DFT results

V_O near the amorphous-Al$_{2}$O$_{3}$/SnO(001) interface (0.8 Å deep in the a-Al$_{2}$O$_{3}$ layer measured from interface 2, bonded to 2 Al) was studied in HSE06+D3(BJ) (remark: one site in one model; one charge is only metastable; includes a wider rearrangement of the stack; not converged with the cell's size; a lower structure may be missing; this method missed its lab check), where its +2/+1 CTL relative to the SnO VBM equals 0.33 eV, its thermodynamic transition level (+2/+1), energy below the conduction band edge of SnO equals -0.09 eV, its E(+2/+1) − E$_{V}$, with E$_{V}$ of amorphous Al$_{2}$O$_{3}$ equals 3.70 eV, its conduction band minimum of amorphous Al$_{2}$O$_{3}$ minus the (+2/+1) charge transition level equals 1.74 eV, its +2/0 CTL relative to the SnO VBM equals -0.02 eV and its thermodynamic transition level (+2/0), energy below the conduction band edge of SnO equals 0.27 eV.